{"compound": "clean Al(111) surface after addition of 14.5 Cl/nm²", "system": "recoil ejection of Cl from the surface, kick along the outward normal to the Cl atom, which has 1 Cl-Al bond to the surface and is outermost, 0.83 nm² cell at 0 K, one trajectory after a recoil of 4.307 eV", "method": "r2SCAN molecular dynamics", "PE gain (t = 10.69 fs) [eV]": 0.65, "PE gain (t = 23.99 fs) [eV]": 1.64, "PE gain (t = 41.52 fs) [eV]": 2.38, "PE gain (t = 165.02 fs) [eV]": 2.29, "PE gain (t = 212.95 fs) [eV]": 1.79, "PE gain (t = 229.14 fs) [eV]": 1.36}
{"compound": "HF/Ge(100) at a coverage of 3.1 HF per nm² (starting from the clean p(2×2) buckled-dimer surface)", "system": "recoil ejection of GeF from the surface, kick along the outward normal to the group GeF as a whole, which has 3 Ge-Ge bonds to the surface and whose Ge lies 1.66 Å below the highest atom, 1.28 nm² cell at 0 K, one trajectory after a recoil of 6.811 eV", "method": "r2SCAN molecular dynamics", "PE gain (t = 143.8 fs) [eV]": 4.83, "PE gain (t = 178.3 fs) [eV]": 5.17, "PE gain (t = 215.8 fs) [eV]": 5.36}
{"compound": "adsorbate-free buckled-dimer Si(100)-p(2×2) surface", "system": "one impact of a neutral 25 eV Ar atom, incident at 55° from the normal, on a line that passes 0.80 Å from Si at the top and 1.31 Å from Si 1.4 Å below the top, slab at 0 K, depths below the host's highest atom, negative above it", "method": "r2SCAN molecular dynamics", "remark": "one trajectory, not a mean", "PE gain (t = 537.3 fs) [eV]": 5.67}
{"compound": "fluorinated monoclinic HfO2(-111), with 18.3 F per nm²", "system": "one impact of a neutral 25 eV Xe atom, incident along the normal, on a line that passes 1.14 Å from F 1.0 Å above the top and 1.30 Å from Hf 0.5 Å below the top, slab at 0 K, depths below the host's highest atom, negative above it", "method": "r2SCAN molecular dynamics", "remark": "the total energy wasn't well conserved; one trajectory, not a mean", "PE gain (t = 1.3 fs) [eV]": -0.02, "PE gain (t = 11.6 fs) [eV]": 0.05, "PE gain (t = 22.3 fs) [eV]": 0.77, "PE gain (t = 33.1 fs) [eV]": 3.10, "PE gain (t = 47.1 fs) [eV]": 6.79, "PE gain (t = 63.2 fs) [eV]": 11.05}